DFT results

perovskite CaTiO3 with 4 La for Ca and 4 Sc for Ti in 8 formula units, one quasi-random cell, stress-free, space group P1; r2SCAN+rVV10 (remark: not checked against measurements); average Ca–ligand bond length: 2.493 angstrom; length of the shortest bond to any calcium atom: 2.289 angstrom; CN_eff(Ca): 6.9; maximum displacement of calcium atoms from their ideal sites: 0.27 angstrom; average La–ligand bond length: 2.526 angstrom; length of the shortest bond to any lanthanum atom: 2.297 angstrom